r²SCAN ΔSCF on r²SCAN+rVV10 geometries run on bare θ-TaN(0001), ending in Ta, surface Ta atom (bonded to 3 N and H, and to C of the adsorbate; level with the adsorbate-free surface's top heavy atom; one of 2 alike) beside reacted SiMe3Cl (split into C2H6Si (on Ta), CH3 (on Ta) and Cl (on Ta)), coverage = 1.12/nm2 (remark: its lab check passed, but had no case like this; the surface is metastable, as it has a lower form; other products may be lower) finished: core-level Ta 4f7/2 binding-energy shift (relative to the substrate's own line) = -0.82 eV, initial-state part of the Ta 4f7/2 shift (relative to the substrate's own line) = -0.41 eV, final-state (screening) part of the Ta 4f7/2 shift (relative to the substrate's own line) = -0.41 eV